Calculations on AlTa3C4 (C2/m) (on the lattice of ZrTa3C4) with rev-vdW-DF2 yield an electronic DOS in a window of about ±0.2 eV centered on the Fermi energy of 0.259 states/eV per atom.

With MS1, we obtain for cubic MgZr3N (Pm-3m) an electronic DOS in a window of about ±0.2 eV centered on the Fermi energy of 0.474 states/eV per atom.

Calculations on monoclinic WCo2 (C2/m) with r2SCAN+SOC yield an electronic DOS in a window of about ±0.2 eV centered on the Fermi energy of 1.012 states/eV per atom.

Calculations on monoclinic Ge2TiTe4 (C2/m) with GAM (remark: doubtful: the average over energy may be far from the value at the Fermi level itself, and can even change the other way) yield an electronic DOS in a window of about ±0.2 eV centered on the Fermi energy of 0.367 states/eV per atom.

Calculations on cubic CsRbLaRuO6 (F-43m) with LDA yield an electronic DOS in a window of about ±0.2 eV centered on the Fermi energy of 0.542 states/eV per atom.

With WC, we obtain for hcp cadmium (remark: doubtful) an electronic DOS in a window of about ±0.2 eV centered on the Fermi energy of 0.278 states/eV per atom and a mean carrier speed at the Fermi energy of 11.88 10⁵ m/s.

Calculations on orthorhombic Co5Al (Amm2) (spins ferromagnetic) with BEEF-vdW yield an electronic DOS in a window of about ±0.2 eV centered on the Fermi energy of 1.012 states/eV per atom, a degree of spin polarisation around E_F of -60.61 % and a largest atomic spin magnetic moment of 1.568 Bohr magnetons.

With mBEEF, we obtain for Zr2WTe6 (C2/m) an electronic DOS in a window of about ±0.2 eV centered on the Fermi energy of 0.674 states/eV per atom.

With BLYP, we obtain for tetragonal LaIr2Zn2 (I4/mmm) (+1.8% shear strain between [100] and [001]) an electronic DOS in a window of about ±0.2 eV centered on the Fermi energy of 0.425 states/eV per atom, a strain energy per atom of 0.450 meV atom⁻¹ and a τ_shear of 0.365 GPa.

Calculations on cubic Ti2Pt6B (Fm-3m) with TM yield an electronic DOS in a window of about ±0.2 eV centered on the Fermi energy of 1.251 states/eV per atom, a degree of spin polarisation around E_F of 60.80 % and a largest atomic spin magnetic moment of 0.842 Bohr magnetons.

Calculations on cubic ordered Hf0.5Zr0.5Al2 (F-43m) with r2SCAN yield an electronic DOS in a window of about ±0.2 eV centered on the Fermi energy of 0.320 states/eV per atom.

With GAM, we obtain for NbCo3Ti2 (P4/mmm) an electronic DOS in a window of about ±0.2 eV centered on the Fermi energy of 0.875 states/eV per atom.

Calculations on tetragonal TiVSi (P4/nmm) with PBEsol yield an electronic DOS in a window of about ±0.2 eV centered on the Fermi energy of 0.516 states/eV per atom.

Calculations on HfTiVTe6 (P3m1) (+1.6% biaxial strain in the (0001) plane) with TM yield an electronic DOS in a window of about ±0.2 eV centered on the Fermi energy of 0.575 states/eV per atom, a degree of spin polarisation around E_F of 44.01 % and a largest atomic spin magnetic moment of 1.538 Bohr magnetons.

With PBEsol, we obtain for orthorhombic Rh2NiAgAl4 (Amm2) (at 10 GPa) an electronic DOS in a window of about ±0.2 eV centered on the Fermi energy of 0.395 states/eV per atom.

With optB86b-vdW, we obtain for tetragonal Fe4Ir2GaSn (P-4m2) (on the lattice of Fe4Ir2GaGe) an electronic DOS in a window of about ±0.2 eV centered on the Fermi energy of 0.509 states/eV per atom, a degree of spin polarisation around E_F of -29.33 % and a largest atomic spin magnetic moment of 2.805 Bohr magnetons.